* HgIrCl6 [C2], sheet, 2 layers: rev-vdW-DF2 workfunction 7.02 eV
* Sc₂N, slab cut parallel to the (001) plane, thickness ~7 Å, Al replacing the outermost Sc atoms: r2SCAN workfunction 3.12 eV